We ran mBEEF on SnSi₂Ge₃N₈ (Pm) and found that its formation energy per atom is -0.42 eV per atom. We ran WC on CdRhPdZn (F-43m) and found that its DOS near EF (about ±0.2 eV) is 0.228 states/eV per atom and its average Fermi velocity is 7.846 10⁵ m/s.